Q: What does r²SCAN+rVV10 give for the (001) surface of K3Al12O4N10 [I-42m]?
A: The workfunction is 2.38 eV.

Q: What does r2SCAN meta-GGA give for the (017) surface of Ta₂VB₄ [Immm, #71]?
A: The workfunction is 4.24 eV.

Task: estimate the DFT (PBEsol) result for the (201) surface of Ba₅Ga₂ [Ibam, #72].
Answer: workfunction 2.41 eV

Task: estimate the r2SCAN meta-GGA result for the (211) surface of Hf₂MnIr [P4/mmm, #123] (no spin).
Answer: workfunction 3.59 eV

Task: estimate the r2SCAN meta-GGA result for the (110) surface of ZrMnZn₄ [F4̄3m, #216].
Answer: workfunction 4.39 eV

Task: estimate the r2SCAN meta-GGA result for the (100) surface of Ti₈C₇ [P4₃32, #212].
Answer: workfunction 4.03 eV

Task: estimate the r2SCAN meta-GGA result for the (100) surface of rock-salt LaO [Fm3̄m, #225].
Answer: workfunction 2.47 eV

Task: estimate the DFT (PBEsol) result for the (101̄1) surface of Mo₂ZnN [P6₃/mmc, #194].
Answer: workfunction 4.63 eV

Task: estimate the r2SCAN meta-GGA result for the (201) surface of SmNi4Si [Cmmm] (no spin).
Answer: workfunction 4.07 eV

Q: What does r2SCAN meta-GGA give for the (100) surface of TaNi₄IrAuTe₂ [C2/m, #12] (no spin)?
A: The workfunction is 4.10 eV.

Task: estimate the r2SCAN meta-GGA result for the (201̄) surface of Sc₃NiSi₃ [C2/m, #12] (no spin).
Answer: workfunction 3.02 eV

Task: estimate the r2SCAN meta-GGA result for the (10-1) surface of ZrP2 [C2/m].
Answer: workfunction 4.85 eV

Task: estimate the r2SCAN meta-GGA result for the (041) surface of NbMoN₃ [Cmcm, #63].
Answer: workfunction 5.44 eV

Q: What does r2SCAN meta-GGA give for the (001) surface of Ti2Cr2ZnSi7 [C2/c]?
A: The workfunction is 4.23 eV.

Q: What does r2SCAN meta-GGA give for the (101̄4) surface of WMo₂C₂O₂ [R3̄m, #166]?
A: The workfunction is 5.37 eV.

Q: What does DFT (PBEsol) give for the (213̄1) surface of Zr₂VAl₃ [R3̄m, #166]?
A: The workfunction is 3.86 eV.